DFT results

Q: What does r2SCAN ΔSCF give for an As substitutional on Ga in zinc-blende gallium phosphide (charge +2, atom: As with 4 P at 2.35 Å, part of the defect) (remark: such values missed their lab check; metastable, as the same atoms form a lower defect; one k-point can split like atoms by about 0.3 eV)?
A: The initial-state component of the As 3d XPS chemical shift, referenced to arsenic substituting for gallium in the 0 charge state is 2.13 eV.